Calculated properties

Cu₃AsTe₄ (P4̄3m, No. 215); r2SCAN+rVV10; net magnetization: 0.00 μB per atom